Simulation summary

Formula, System, Method, ⁶⁷Zn quadrupolar coupling constant CQ [MHz], Local spin population from Voronoi analysis [electrons]
wurtzite ZnO, "copper-for-zinc substitution neighboring a sodium-for-zinc substitution (CuZn–NaZn), charge 0, spin 1, about Cs symmetry, nucleus: Zn with 4 O at 1.95 to 2.04 Å, 3.23 Å from the atom with the most spin, mean of 2 alike", r2SCAN on HSE06 geometries, 11.1, 0.008